Simulation summary

[rev-vdW-DF2] O2* → 2 O* on C2H5-precovered Ru(10-15) (5.9 C2H5/nm²), 1.35 nm² cell (remark: the layer has a lower arrangement that the search missed; the layer rearranges into a higher form than its reference, and a lower one may exist; the search may have missed a lower arrangement of the layer): r‡(O–O), breaking bond = 1.58 angstrom, modulus of the imaginary harmonic frequency of the transition structure on a rigid slab = 506 cm⁻¹, Bader charge on the adsorbate in the transition state (net) = -0.97 e, ZPVE correction to the forward barrier height = -0.03 eV
[rev-vdW-DF2] H2O2* → 2 OH* on Rh(111) (remark: the saddle is mainly another motion than the bond's breaking): r‡(O–O), breaking bond = 1.52 angstrom, modulus of the imaginary harmonic frequency of the transition structure on a rigid slab = 81 cm⁻¹, Bader charge on the adsorbate in the transition state (net) = -0.01 e, ZPVE correction to the forward barrier height = -0.01 eV